Simulation summary

r2SCAN gives Cr₂ZnC (chromium zinc carbide) [P6₃/mmc] a logarithmic volume derivative of the magnetic moment of 2.02 and a bulk modulus of 147 GPa. r2SCAN gives intermetallic Ti₃Fe₈Pt [P3m1] a logarithmic volume derivative of the magnetic moment of 1.10 and a bulk modulus of 154 GPa. r2SCAN+rVV10 gives NiMn2Se3 [P21/m] a logarithmic volume derivative of the magnetic moment of 0.44 and a bulk modulus of 39.3 GPa. r2SCAN predicts that intermetallic Ta₃Cr₂Ru [P4/mmm] has a logarithmic volume derivative of the magnetic moment of 4.68 and a bulk modulus of 238 GPa.